Computed values

With GGA-PBEsol, we obtain for a (001) slab of C49 hafnium disilicide (7.3 Å film) a surface formation energy of 1.73 J/m2.

With GGA-PBE, we obtain for the (100) surface of β-Ga2O3 (C2/m) (6.1 Å film) a surface formation energy of 0.43 J/m2.